Computed values

amorphous In-Zn-O with In:Zn = 1:1, O atom (bonded to 3 Zn; 3.59 Å from the defect) at an O vacancy (charge +2; the missing O was bonded to 2 In and 1 Zn; nearest metals In at 2.0 Å, In at 2.1 Å, Zn at 2.8 Å, Zn at 3.3 Å and Zn at 3.5 Å) / HSE06 on r2SCAN geometries (remark: such values missed their lab check; a learned potential made the glass) / ¹⁷O quadrupole coupling constant (C_Q): 4.00 MHz
amorphous multicomponent oxide with In, Ga and Zn cations in a mole ratio of 5:1:3, O atom (bonded to 1 In, 1 Ga and 2 Zn; to 1 Ga and 2 Zn without the defect; 2.50 Å from the defect) at interstitial H (charge -1; as H on metal; nearest metals Zn at 1.7 Å, Zn at 1.8 Å, Zn at 1.9 Å, In at 3.3 Å and In at 3.3 Å) / r2SCAN (remark: such values missed their lab check; a learned potential made the glass; usually not the lowest form at this charge) / ¹⁷O quadrupole coupling constant (C_Q): 3.06 MHz / EFG tensor asymmetry: 0.22
amorphous In-Ga-Zn oxide (In:Ga:Zn = 4:2:3), O atom (bonded to 2 In, 1 Ga and 1 Zn; 2.54 Å from the defect) at an O vacancy holding one H (charge -1; as H on metal; the missing O was bonded to 1 In, 1 Ga and 2 Zn; nearest metals Zn at 1.6 Å, In at 2.0 Å, In at 2.2 Å, Zn at 2.3 Å and Ga at 3.0 Å) / LAK on r2SCAN geometries (remark: such values missed their lab check; a learned potential made the glass; it may ionize in a larger cell; metals trap two of the electrons, and in HSE06 such forms are almost never as stable as charge +1) / ¹⁷O quadrupole coupling constant (C_Q): 2.37 MHz
amorphous multicomponent oxide with In, Ga and Zn cations in a mole ratio of 3:1:2, O atom (bonded to 1 In, 1 Ga and 2 Zn; to 1 In, 1 Ga and 1 Zn without the defect; 2.77 Å from the defect) at an O vacancy holding two H (charge +2; as one H on metal and a hydroxyl; the missing O was bonded to 1 In, 1 Ga and 2 Zn; nearest metals Zn at 1.7 Å, Ga at 2.0 Å, Zn at 2.1 Å, In at 3.0 Å and Ga at 3.4 Å) / r2SCAN (remark: such values missed their lab check; a learned potential made the glass; includes a lasting rearrangement of the glass) / ¹⁷O quadrupole coupling constant (C_Q): -2.45 MHz / EFG tensor asymmetry: 0.55
InGaZnO4 (amorphous, low density, 5.53 g/cm³), O atom (bonded to 1 In, 1 Ga and 1 Zn; 3.97 Å from the defect) at an O vacancy holding two H (charge 0; as two H on metals; the missing O was bonded to 2 In and 1 Zn; nearest metals In at 2.0 Å, Zn at 2.1 Å, In at 2.1 Å, Zn at 3.6 Å and Zn at 3.6 Å) / r2SCAN (remark: such values missed their lab check; a learned potential made the glass) / ¹⁷O quadrupole coupling constant (C_Q): 5.41 MHz / EFG tensor asymmetry: 0.59
amorphous multicomponent oxide with In, Ga and Zn cations in a mole ratio of 10:1:1, O atom (bonded to 3 In and 1 Zn at 2.08 to 2.52 Å), defect-free, melt-quenched sample 3 / LAK on r2SCAN geometries (remark: such values missed their lab check; a learned potential made the glass) / ¹⁷O quadrupole coupling constant (C_Q): -2.38 MHz
glassy In2O3, O atom (bonded to 4 In; 3.23 Å from the defect) at an O vacancy (charge 0; the missing O was bonded to 3 In; nearest metals In at 1.5 Å, In at 2.0 Å, In at 2.3 Å, In at 3.4 Å and In at 3.6 Å) / r2SCAN (remark: such values missed their lab check; a learned potential made the glass; it may ionize in a larger cell) / ¹⁷O quadrupole coupling constant (C_Q): -3.16 MHz / EFG tensor asymmetry: 0.89
amorphous In-Ga oxide (In:Ga = 1:5), O atom (bonded to 2 Ga; to 3 Ga without the defect; 2.82 Å from the defect) at interstitial H (charge -1; as a hydroxyl; nearest metals Ga at 2.5 Å, In at 2.6 Å, Ga at 2.7 Å, Ga at 3.0 Å and Ga at 3.1 Å) / LAK on r2SCAN geometries (remark: such values missed their lab check; a learned potential made the glass; metals trap two of the electrons, and in HSE06 such forms are almost never as stable as charge +1) / ¹⁷O quadrupole coupling constant (C_Q): -4.63 MHz
amorphous multicomponent oxide with In, Ga and Zn cations in a mole ratio of 1:1:4, O atom (bonded to 1 In and 3 Zn; 2.84 Å from the defect) at interstitial H (charge -1; as a hydroxyl; nearest metals Ga at 2.5 Å, Zn at 2.6 Å, Zn at 2.6 Å, In at 2.6 Å and Zn at 2.7 Å) / LAK on r2SCAN geometries (remark: such values missed their lab check; a learned potential made the glass; it may ionize in a larger cell; metals trap two of the electrons, and in HSE06 such forms are almost never as stable as charge +1) / ¹⁷O quadrupole coupling constant (C_Q): 0.90 MHz
amorphous In-Ga-Zn oxide (In:Ga:Zn = 2:1:2), O atom (bonded to 1 In, 1 Ga and 1 Zn; 3.34 Å from the defect) at an O vacancy holding two H (charge +2; as one H on metal and a hydroxyl; the missing O was bonded to 2 In, 1 Ga and 1 Zn; nearest metals Zn at 1.9 Å, In at 2.2 Å, Ga at 2.4 Å, In at 2.6 Å and Zn at 3.2 Å) / r2SCAN (remark: such values missed their lab check; a learned potential made the glass) / ¹⁷O quadrupole coupling constant (C_Q): 4.44 MHz / EFG tensor asymmetry: 0.24
amorphous multicomponent oxide with In, Ga and Zn cations in a mole ratio of 1:1:2, O atom (neighbours Zn at 1.90 Å (which has 3 O), Zn at 1.98 Å (4 O), Zn at 2.00 Å (4 O), In at 2.24 Å (6 O); 2.55 Å from the defect) at an O vacancy (charge +2; the missing O was bonded to 2 In and 2 Zn; nearest metals Zn at 2.1 Å, In at 2.1 Å, In at 2.5 Å, Zn at 2.7 Å and Zn at 3.3 Å) / LAK on r2SCAN geometries (remark: such values missed their lab check; a learned potential made the glass; the sign means little, as η is near 1) / ¹⁷O quadrupole coupling constant (C_Q): -1.43 MHz / EFG tensor asymmetry: 0.97
amorphous multicomponent oxide with In, Ga and Zn cations in a mole ratio of 2:1:1, O atom (bonded to 1 Ga and 3 Zn; 3.44 Å from the defect) at interstitial H (charge -1; as a hydroxyl; nearest metals Ga at 2.4 Å, In at 2.7 Å, In at 2.9 Å, Zn at 2.9 Å and In at 3.1 Å) / r2SCAN (remark: such values missed their lab check; a learned potential made the glass; the structure isn't a minimum in HSE06; it may ionize in a larger cell; metals trap two of the electrons, and in HSE06 such forms are almost never as stable as charge +1; includes a lasting rearrangement of the glass) / ¹⁷O quadrupole coupling constant (C_Q): 4.83 MHz / EFG tensor asymmetry: 0.09
amorphous In-Ga-O with In:Ga = 1:2, O atom (bonded to 3 Ga at 1.84 to 1.95 Å), defect-free, melt-quenched sample 1 / HSE06 on r2SCAN geometries (remark: such values missed their lab check; a learned potential made the glass) / ¹⁷O quadrupole coupling constant (C_Q): 6.77 MHz
amorphous multicomponent oxide with In, Ga and Zn cations in a mole ratio of 2:1:3, O atom (bonded to 1 In and 3 Zn; to 3 Zn without the defect; 3.84 Å from the defect) at an O vacancy holding one H (charge -1; as H on metal; the missing O was bonded to 1 In, 1 Ga and 2 Zn; nearest metals In at 1.9 Å, Ga at 1.9 Å, Zn at 2.4 Å, Zn at 2.4 Å and Zn at 3.4 Å) / LAK on r2SCAN geometries (remark: such values missed their lab check; a learned potential made the glass; it may ionize in a larger cell; metals trap two of the electrons, and in HSE06 such forms are almost never as stable as charge +1) / ¹⁷O quadrupole coupling constant (C_Q): -2.56 MHz
amorphous multicomponent oxide with In, Ga and Zn cations in a mole ratio of 1:3:2, O atom (bonded to 1 In, 1 Ga and 2 Zn; 2.58 Å from the defect) at interstitial H (charge -1; as H on metal; nearest metals Zn at 1.8 Å, In at 1.9 Å, Ga at 2.7 Å, In at 3.2 Å and Ga at 3.2 Å) / HSE06 on r2SCAN geometries (remark: such values missed their lab check; a learned potential made the glass; usually not the lowest form at this charge) / ¹⁷O quadrupole coupling constant (C_Q): 1.52 MHz
amorphous multicomponent oxide with In, Ga and Zn cations in a mole ratio of 3:1:1, O atom (bonded to 2 In and 1 Ga at 1.81 to 2.14 Å), defect-free, melt-quenched sample 3 / r2SCAN with semicore states (remark: such values missed their lab check; a learned potential made the glass) / ¹⁷O quadrupole coupling constant (C_Q): 5.02 MHz